{"compound": "titanium chromium tungsten carbide Ti2CrWC4", "space_group": "R-3m, no. 166", "method": "PBEsol", "D_calc [g/cc]": 8.292, "average distance from each atom to its closest neighbor [Å]": 2.107, "length of lattice vector a [Å]": 2.994, "cell parameter along the c axis [Å]": 29.38, "mean Cr–neighbor distance (6 nearest neighbors) [Å]": 2.057, "mean W–neighbor distance (6 nearest neighbors) [Å]": 2.152}
{"compound": "SnPb2GeSi8", "space_group": "Cm, no. 8", "method": "PBEsol", "D_calc [g/cc]": 4.781, "average distance from each atom to its closest neighbor [Å]": 2.427, "length of lattice vector a [Å]": 15.10, "unit cell dimension b [Å]": 4.063, "cell parameter along the c axis [Å]": 9.786, "conventional-cell β [degrees]": 106.0}
{"compound": "ordered Sn0.375Si0.625", "space_group": "P-43m, no. 215", "method": "PBEsol", "D_calc [g/cc]": 4.118, "average distance from each atom to its closest neighbor [Å]": 2.468, "length of lattice vector a [Å]": 5.850, "mean Si–neighbor distance (4 nearest neighbors) [Å]": 2.508, "mean Sn–neighbor distance (4 nearest neighbors) [Å]": 2.581}
{"compound": "titanium vanadium oxide TiVO4", "space_group": "Cmcm, no. 63", "method": "PBE", "D_calc [g/cc]": 3.638, "average distance from each atom to its closest neighbor [Å]": 1.781, "length of lattice vector a [Å]": 5.705, "unit cell dimension b [Å]": 8.489, "cell parameter along the c axis [Å]": 6.139, "mean Ti–neighbor distance (6 nearest neighbors) [Å]": 2.023}